compound  space group  case  theory  result
CaNdNiTaO6  Pc  -  a learned potential, harmonic, on a structure that the potential relaxed and DFT didn't  lowest Γ-point optical phonon frequency from a machine-learned potential (negative if imaginary) 79 cm⁻¹; highest zone-centre mode wavenumber from an ML force field neglecting LO/TO splitting 787 cm⁻¹; lowest cell-doubling zone-boundary phonon frequency (MLIP, imaginary modes shown as negative) 62 cm⁻¹; most negative phonon frequency (MLIP, 0 if no imaginary modes) 0 cm⁻¹; phonon ω_max (MLIP) 789 cm⁻¹; first moment of the normalised phonon DOS from a machine-learned potential 333 cm⁻¹
orthorhombic LaNb7S16  Pmma  element: La  a learned potential, harmonic, on a structure that the potential relaxed and DFT didn't  lowest Γ-point optical phonon frequency from a machine-learned potential (negative if imaginary) -56 cm⁻¹; highest zone-centre mode wavenumber from an ML force field neglecting LO/TO splitting 407 cm⁻¹; lowest cell-doubling zone-boundary phonon frequency (MLIP, imaginary modes shown as negative) -56 cm⁻¹; most negative phonon frequency (MLIP, 0 if no imaginary modes) -56 cm⁻¹; phonon ω_max (MLIP) 407 cm⁻¹
alpha-LiAlO2  R-3m  -  a learned potential, harmonic, on a structure that the potential relaxed and DFT didn't  lowest Γ-point optical phonon frequency from a machine-learned potential (negative if imaginary) 264 cm⁻¹; highest zone-centre mode wavenumber from an ML force field neglecting LO/TO splitting 742 cm⁻¹; lowest cell-doubling zone-boundary phonon frequency (MLIP, imaginary modes shown as negative) 113 cm⁻¹; most negative phonon frequency (MLIP, 0 if no imaginary modes) 0 cm⁻¹; phonon ω_max (MLIP) 889 cm⁻¹; first moment of the normalised phonon DOS from a machine-learned potential 468 cm⁻¹
orthorhombic Na3Sr2NbO6  Fddd  -  a learned potential, harmonic, on a structure that the potential relaxed and DFT didn't  lowest Γ-point optical phonon frequency from a machine-learned potential (negative if imaginary) 75 cm⁻¹; highest zone-centre mode wavenumber from an ML force field neglecting LO/TO splitting 654 cm⁻¹; lowest cell-doubling zone-boundary phonon frequency (MLIP, imaginary modes shown as negative) 39 cm⁻¹; most negative phonon frequency (MLIP, 0 if no imaginary modes) 0 cm⁻¹; phonon ω_max (MLIP) 659 cm⁻¹; first moment of the normalised phonon DOS from a machine-learned potential 290 cm⁻¹
orthorhombic CaBiO(CO3)F  Pcca  -  a learned potential, harmonic, on a structure that the potential relaxed and DFT didn't  lowest Γ-point optical phonon frequency from a machine-learned potential (negative if imaginary) -45 cm⁻¹; highest zone-centre mode wavenumber from an ML force field neglecting LO/TO splitting 1527 cm⁻¹; lowest cell-doubling zone-boundary phonon frequency (MLIP, imaginary modes shown as negative) -42 cm⁻¹; most negative phonon frequency (MLIP, 0 if no imaginary modes) -45 cm⁻¹; phonon ω_max (MLIP) 1567 cm⁻¹
tetragonal NiRh3Al5O  P-4m2  -  a learned potential, harmonic, on a structure that the potential relaxed and DFT didn't  lowest Γ-point optical phonon frequency from a machine-learned potential (negative if imaginary) 15 cm⁻¹; highest zone-centre mode wavenumber from an ML force field neglecting LO/TO splitting 1126 cm⁻¹; lowest cell-doubling zone-boundary phonon frequency (MLIP, imaginary modes shown as negative) -29 cm⁻¹; most negative phonon frequency (MLIP, 0 if no imaginary modes) -29 cm⁻¹; phonon ω_max (MLIP) 1130 cm⁻¹
orthorhombic Tl2CoTeO7  Imma  -  a learned potential, harmonic, on a structure that the potential relaxed and DFT didn't  lowest Γ-point optical phonon frequency from a machine-learned potential (negative if imaginary) 38 cm⁻¹; highest zone-centre mode wavenumber from an ML force field neglecting LO/TO splitting 917 cm⁻¹; lowest cell-doubling zone-boundary phonon frequency (MLIP, imaginary modes shown as negative) -43 cm⁻¹; most negative phonon frequency (MLIP, 0 if no imaginary modes) -43 cm⁻¹; phonon ω_max (MLIP) 924 cm⁻¹
trigonal BaLuO2H  P31  -  a learned potential, harmonic, on a structure that the potential relaxed and DFT didn't  lowest Γ-point optical phonon frequency from a machine-learned potential (negative if imaginary) 48 cm⁻¹; highest zone-centre mode wavenumber from an ML force field neglecting LO/TO splitting 1464 cm⁻¹; lowest cell-doubling zone-boundary phonon frequency (MLIP, imaginary modes shown as negative) 27 cm⁻¹; most negative phonon frequency (MLIP, 0 if no imaginary modes) 0 cm⁻¹; phonon ω_max (MLIP) 1486 cm⁻¹; first moment of the normalised phonon DOS from a machine-learned potential 370 cm⁻¹